cubic Co<sub>7</sub>Nb (Fm-3m)
functional: r2SCAN meta-GGA
magnetic moment per atom: 1.21 μ_B/atom

rhombohedral Cs<sub>2</sub>Hf<sub>4</sub>O<sub>9</sub> (R-3m)
functional: DFT (PBE)
magnetic moment per atom: 0.00 μ_B/atom

monoclinic IrNaO<sub>8</sub>Ru<sub>3</sub> (Cm)
functional: r2SCAN meta-GGA
magnetic moment per atom: 0.00 μ_B/atom

cubic AuInLi<sub>2</sub> (F-43m)
functional: DFT (PBE)
magnetic moment per atom: 0.00 μ_B/atom

UIr2As2 (P4/nmm)
functional: r2SCAN meta-GGA
magnetic moment per atom: 0.00 μ_B/atom

orthorhombic Hf<sub>4</sub>O<sub>13</sub>Ta<sub>2</sub> (Ima2)
functional: HSE06 hybrid DFT
magnetic moment per atom: 0.00 μ_B/atom

BaBi2O6 (P63/mcm)
functional: r2SCANh
magnetic moment per atom: 0.00 μ_B/atom

orthorhombic C<sub>2</sub>HfMo (Pnma)
functional: r2SCAN meta-GGA
magnetic moment per atom: 0.00 μ_B/atom

tetragonal EuNO<sub>2</sub>V (P4/mmm)
functional: r2SCAN meta-GGA
magnetic moment per atom: 1.35 μ_B/atom

rhombohedral LuNaSe<sub>2</sub> (R-3m)
functional: HSEsol
magnetic moment per atom: 0.00 μ_B/atom

monoclinic Au<sub>3</sub>Ca<sub>4</sub>Pt<sub>5</sub> (P2/m)
functional: r2SCAN meta-GGA
magnetic moment per atom: 0.00 μ_B/atom

orthorhombic AgCu<sub>2</sub>Na<sub>3</sub>O<sub>6</sub> (Pmmm)
functional: r2SCAN+rVV10
magnetic moment per atom: 0.00 μ_B/atom

KOH (P4/nmm)
functional: r2SCAN meta-GGA
magnetic moment per atom: 0.00 μ_B/atom

cubic perovskite CsCaBr3 (Pm-3m)
functional: r2SCAN0
magnetic moment per atom: 0.00 μ_B/atom

orthorhombic Cu<sub>2</sub>Sc<sub>2</sub>Si<sub>3</sub>Zr (Cmcm)
functional: DFT (PBE)
magnetic moment per atom: 0.00 μ_B/atom

Li3Bi (P63/m)
functional: r2SCAN meta-GGA
magnetic moment per atom: 0.00 μ_B/atom

tetragonal AlNaTe<sub>2</sub> (I-42d)
functional: HSE06 hybrid DFT
magnetic moment per atom: 0.00 μ_B/atom

tetragonal BeBr<sub>4</sub>Cd (P-42c)
functional: HSE06 hybrid DFT
magnetic moment per atom: 0.00 μ_B/atom

LiLuC (P4/nmm)
functional: r2SCAN meta-GGA
magnetic moment per atom: 0.00 μ_B/atom

rhombohedral Cl<sub>6</sub>S<sub>3</sub>Se<sub>3</sub> (R3)
functional: r2SCAN+D4
magnetic moment per atom: 0.00 μ_B/atom

orthorhombic MgP<sub>2</sub>Sr<sub>2</sub> (Cmc2<sub>1</sub>)
functional: HSE06 hybrid DFT
magnetic moment per atom: 0.00 μ_B/atom

rhombohedral In<sub>2</sub>SnTe<sub>2</sub> (R-3m)
functional: r2SCAN+rVV10
magnetic moment per atom: 0.00 μ_B/atom

orthorhombic LiO<sub>2</sub>Tb (Pnma)
functional: HSE06 hybrid DFT
remark: 4f moments left out
magnetic moment per atom: 0.00 μ_B/atom

tetragonal BaIr<sub>5</sub>P<sub>2</sub>Re (P4/mmm)
functional: r2SCAN meta-GGA
magnetic moment per atom: 0.00 μ_B/atom